compound & case & theory & remark & average segregation energy per impurity atom with respect to its preferred site in bulk RuAl (negative = favourable) [eV] \\
\hline
solute O at the asymmetric Σ75 (3 $\bar{4}$ 0)/(2 $\bar{1}$1 10) interface between two CsCl-type RuAl grains misoriented by 52.2° & lowest arrangement found, 1.5 solute atoms per nm² & RPBE & not checked against measurements & -1.84 \\